Simulation summary

TASK run on H_i near the a-Al2O3/a-SiO2 interface, 1.5 Å into the amorphous SiO2 from interface 2, bonded to 1 O at charge +1, bonded to 1 Al at charge -1 (remark: one site in one model; a metastable level in HSE06; its depth differs with its charge; the same calculation in HSE06 missed its lab check) finished: Fermi level above the amorphous Al2O3 VBM at which charge states 0 and -1 have equal formation energy = 0.87 eV